Pd/Si-terminated Fe2P-type Pd2Si(0001) with 8.3 O atoms per nm², deposited at random and annealed, mean of 2 samples, cut with its top layer 1.75 Å above the next (Pd/Si) layer, termination variant 1, 145 Å² surface cell | r²SCAN | mean Pd-O bond length between added atoms and the substrate 2.23 Å | mean Si-O bond length between added atoms and the substrate 1.64 Å